Calculated properties

compound; system; method; remark; result
otherwise clean Ge(001)-2×1, strained by +1.5% in its plane; "reaction GeH3* → GeH2* + H* (decomposition of an adsorbed fragment; the group's H moves to a surface Ge atom that is two bonds from its site, and its Ge atom bonds to a surface Ge atom that is two bonds from its site) at the two atoms of one dimer (Ge-GeH3 and Ge-H), 2.64 nm² cell"; r²SCAN+rVV10; "not checked against measurements; a state with two lone dangling bonds may have a lower, spin-polarized form"; E_rxn -0.08 eV
dissociative electron capture by gaseous CoBr(CO)₃ to give Co(CO)₃⁻ and atomic bromine; -; CCSD(T)//ωB97X-D3(BJ); "not checked against measurements; a large triples correction; a ground state's spin is unsure"; reaction threshold energy from thermochemistry at 0 K 0.75 eV